First-principles data

otherwise hydrogen-saturated 2×1 silicon (001) surface, band of the bend of SiH bonded to two Si (the higher in wavenumber of 2 such; one mode per cell) at the reacting site after the step Cl* + H* → HCl(g) (with both atoms from the first of two neighbouring top atoms that aren't dimerised (SiH-Cl and SiH-H); each site atom also has an outer H), 2.4 nm² cell
functional: rev-vdW-DF2
remark: not checked against measurements; the product may have lower forms
infrared intensity per cell for polarization perpendicular to the surface: 0.0 km/mol

α-cristobalite SiO2(101) with 4.9 NH2 per nm², band of the antisymmetric Hf-Cl stretch of Cl bonded to Hf (one mode per cell) at the reacting site after the step N-H* + HfCl4 → N-HfCl3* + HCl, 1.6 nm² cell
functional: rev-vdW-DF2
remark: not checked against measurements; one of several forms of this termination; the product may have lower forms; less sure, as it couples to atoms that were held
infrared intensity per cell for polarization perpendicular to the surface: 14 km/mol

NH₂/NH-terminated β-Si₃N₄(0001) (6.0 NH₂ nm⁻², 6.0 NH nm⁻²), band of the N-H stretch of weakly hydrogen-bonded NH bonded to Hf and Si (one mode per cell) at the reacting site after the step N-H* + Hf(NEtMe)4 → N-Hf(NEtMe)3* + HNEtMe, 1.5 nm² cell
functional: PBEsol
remark: not checked against measurements; the product may have lower forms; rough, from few k-points
infrared band strength per cell, summed over the two in-plane axes: 93 km/mol

hydroxylated β-Ga2O3(010), with 5.8 terminal OH and 5.8 bridging OH per nm², band of the bend of OH bonded to Ga (mixed with the bend of OH bonded to two Ga; the 3rd highest in wavenumber of 4 such; one mode per cell), 1.4 nm² cell
functional: rev-vdW-DF2
remark: not checked against measurements
infrared intensity per cell for polarization perpendicular to the surface: 10 km/mol

Ge(100)-(2×1), with one OH and one H on each dimer, and every OH on the same side of the row, band of the bend of OH bonded to Ge (2 modes per cell) at the reacting site before the step O-H* + Hf(NMe2)4 → O-Hf(NMe2)3* + HNMe2, 1.3 nm² cell
functional: rev-vdW-DF2
remark: not checked against measurements
infrared intensity per cell for polarization perpendicular to the surface: 57 km/mol

hydroxylated (1̄11) surface of monoclinic HfO₂ with 2.3 terminal OH/nm² and 2.3 bridging OH/nm², band of the O-H stretch of OH bonded to two Hf (the lower in wavenumber of 2 such; one mode per cell) at the reacting site after the step O-HfCl3* + H2O → O-HfCl2(OH)* + HCl (earlier: HfCl4 binds at O-H and loses Cl as HCl), 1.3 nm² cell
functional: PBEsol
remark: not checked against measurements; the product may have lower forms
infrared intensity per cell for polarization perpendicular to the surface: 0.2 km/mol